Task: estimate the r2SCAN meta-GGA result for Cu₄Ga₃AlSe₈ (P1, no. 1).
Answer: elastic constant C45 0.0 GPa, elastic constant C46 0.0 GPa and elastic constant C56 0.0 GPa

Q: What does r2SCAN meta-GGA give for Gd(HF)(BF4)2F (P21/m)?
A: The elastic constant C46 is 9.7 GPa.

Task: estimate the r2SCAN meta-GGA result for Sc₈AsP₃Se₄ (R3̄m, no. 166).
Answer: elastic constant C11 174 GPa, elastic constant C12 46.5 GPa, elastic constant C13 57.4 GPa, elastic constant C33 157 GPa, elastic constant C44 73.7 GPa and elastic constant C14 -17.5 GPa

Task: estimate the r2SCAN meta-GGA result for Ti₃VC₂ (Imma, no. 74).
Answer: elastic constant C11 398 GPa, elastic constant C12 111 GPa, elastic constant C13 97.9 GPa, elastic constant C22 406 GPa, elastic constant C23 75.5 GPa and elastic constant C33 418 GPa

Q: What does r2SCAN+rVV10 give for (NH₄)₂(N₂H₆)(SO₄)₂ (P1̄, no. 2)?
A: The elastic constant C44 is 12.0 GPa, the elastic constant C55 is 16.3 GPa, the elastic constant C66 is 12.5 GPa, the elastic constant C14 is -3.3 GPa, the elastic constant C15 is 6.8 GPa and the elastic constant C16 is 3.3 GPa.

Q: What does r2SCAN meta-GGA give for TlFe₂S₃ (P2₁/m, no. 11)?
A: The elastic constant C46 is 2.8 GPa.

Q: What does r2SCAN meta-GGA give for Na₃B₇O₁₂ (P1̄, no. 2)?
A: The elastic constant C44 is 14.4 GPa, the elastic constant C55 is 27.9 GPa, the elastic constant C66 is 54.5 GPa, the elastic constant C14 is -13.1 GPa, the elastic constant C15 is 12.9 GPa and the elastic constant C16 is -11.9 GPa.

Task: estimate the r2SCAN+rVV10 result for arsenic oxytrifluoride (P1, no. 1).
Answer: elastic constant C45 -1.3 GPa, elastic constant C46 -2.0 GPa and elastic constant C56 1.1 GPa

Task: estimate the r2SCAN meta-GGA result for Ca3Ag2Al9 (Immm).
Answer: elastic constant C44 58.7 GPa, elastic constant C55 43.3 GPa and elastic constant C66 64.5 GPa

Task: estimate the r2SCAN+U result for Mg₃₀NiVO₃₂ (P4/mmm, no. 123).
Answer: elastic constant C11 318 GPa, elastic constant C12 94.4 GPa, elastic constant C13 94.5 GPa, elastic constant C33 318 GPa, elastic constant C44 150 GPa and elastic constant C66 150 GPa

Q: What does r2SCAN+rVV10 give for C₄H₃N₂O₃PZn (P2₁/c, no. 14)?
A: The elastic constant C46 is 1.8 GPa.

Task: estimate the r2SCAN+rVV10 result for C₁₂H₁₂CdN₁₀O₂ (P2₁/c, no. 14).
Answer: elastic constant C46 3.7 GPa

Task: estimate the r2SCAN meta-GGA result for Sm3Ru4Ge13 (Pm-3n).
Answer: elastic constant C11 203 GPa, elastic constant C12 76.6 GPa and elastic constant C44 58.6 GPa

Q: What does r2SCAN meta-GGA give for pyrochlore Hg₂Ru₂O₇?
A: The elastic constant C11 is 276 GPa, the elastic constant C12 is 136 GPa and the elastic constant C44 is 92.6 GPa.

Task: estimate the r2SCAN+rVV10 result for C₇H₁₁MnN₅O₇ (P1̄, no. 2).
Answer: elastic constant C44 10.5 GPa, elastic constant C55 10.3 GPa, elastic constant C66 5.7 GPa, elastic constant C14 -1.0 GPa, elastic constant C15 -5.3 GPa and elastic constant C16 0.4 GPa

Q: What does r2SCAN meta-GGA give for MgCu₂Au₈ (C2/m, no. 12)?
A: The elastic constant C11 is 183 GPa, the elastic constant C12 is 133 GPa, the elastic constant C13 is 107 GPa, the elastic constant C22 is 179 GPa, the elastic constant C23 is 124 GPa and the elastic constant C33 is 197 GPa.

Q: What does r2SCAN meta-GGA give for Sc4Mg5Zr (P4/mmm)?
A: The elastic constant C11 is 70.6 GPa, the elastic constant C12 is 49.0 GPa, the elastic constant C13 is 48.8 GPa, the elastic constant C33 is 67.5 GPa, the elastic constant C44 is 63.6 GPa and the elastic constant C66 is 57.2 GPa.

Q: What does r2SCAN meta-GGA give for HfRh₈ (I4/mmm, no. 139)?
A: The elastic constant C11 is 458 GPa, the elastic constant C12 is 115 GPa, the elastic constant C13 is 198 GPa, the elastic constant C33 is 376 GPa, the elastic constant C44 is 170 GPa and the elastic constant C66 is 98.1 GPa.

Task: estimate the r2SCAN meta-GGA result for Sc5TiAl3 (P63/mcm).
Answer: elastic constant C11 151 GPa, elastic constant C12 64.3 GPa, elastic constant C13 25.4 GPa, elastic constant C33 159 GPa and elastic constant C44 52.4 GPa

Q: What does r2SCAN meta-GGA give for ordered PdSn₀.₅Si₀.₅ (P2₁/m, no. 11)?
A: The elastic constant C46 is 8.7 GPa.

Q: What does r2SCAN meta-GGA give for Sr₂CaPd₂Pt₇ (R3̄m, no. 166)?
A: The elastic constant C11 is 234 GPa, the elastic constant C12 is 107 GPa, the elastic constant C13 is 96.3 GPa, the elastic constant C33 is 248 GPa, the elastic constant C44 is 50.4 GPa and the elastic constant C14 is 7.3 GPa.

Task: estimate the r2SCAN+rVV10 result for potassium trisulfide (Cmc2₁, no. 36).
Answer: elastic constant C11 44.5 GPa, elastic constant C12 18.5 GPa, elastic constant C13 12.0 GPa, elastic constant C22 31.8 GPa, elastic constant C23 13.9 GPa and elastic constant C33 31.7 GPa

Task: estimate the r2SCAN meta-GGA result for YFeGa₅ (P4/mmm, no. 123).
Answer: elastic constant C11 170 GPa, elastic constant C12 24.1 GPa, elastic constant C13 52.2 GPa, elastic constant C33 162 GPa, elastic constant C44 58.9 GPa and elastic constant C66 46.7 GPa

Task: estimate the r2SCAN meta-GGA result for Mg₂IrAl (P6₃/mmc, no. 194).
Answer: elastic constant C11 189 GPa, elastic constant C12 93.5 GPa, elastic constant C13 67.8 GPa, elastic constant C33 123 GPa and elastic constant C44 45.2 GPa